Calculated properties

tetragonal lanthanum gallium fluoride La5Ga3F (P4/ncc), non-spin-polarized by r²SCAN → atomic volume 27.5 Å3/atom
monoclinic Sc3Te2Se2 (C2/m) by r²SCAN → atomic volume 25.7 Å3/atom